Calculated properties

## Ir(111) surface with a 1/4 ML (2×2) oxygen overlayer in fcc hollow sites, surface Ir atom (bonded to 9 Ir, and to Br of the adsorbate; 1.2 Å below the adsorbate-free surface's top heavy atom; one of 2 alike) beside intact adsorbed TiBr4, θ = 0.98 nm⁻²
r²SCAN on r²SCAN+rVV10 geometries results
remark: at best metastable, as a reacted form is lower; a bond of the surface opens
Bader atomic charge q(Ir) in the electronic ground state: 0.03 e
final-state partial charge on Ir from Bader analysis, including the charge of the core hole: -0.13 e
peak-to-peak variation of the initial-state iridium 4f7/2 shift among like atoms: 0.23 eV

## hexagonal GaN, iridium interstitial, charge +3, atom: Ir with 6 N at 2.17 to 2.22 Å and 6 Ga at 2.33 to 2.78 Å, part of the defect
r²SCAN results
ground-state q_Bader(Ir): 0.71 e

## excess Ir atom in non-crystalline Ga2O3, charge 0 e, most stable site in each amorphous cell, cell-averaged
r²SCAN results
remark: a learned potential made the glass; charge or spin leaves the guest in some cells
Bader charge of Ir: 0.55 e
total spin moment of the cell: 1 μB

## amorphous silicon oxycarbide with 9% C and without H, containing one interstitial Ir atom, q = +1, mean over supercells
r²SCAN results
remark: the glass is a bond-switching model
Bader charge of Ir at the start of migration: -0.33 e
initial-state total magnetic moment for migration: 0.0 μB
distance from Ir to its nearest atom at the start of migration: 2.06 angstrom
strain energy of the amorphous host at the initial state of the hop: 5.52 eV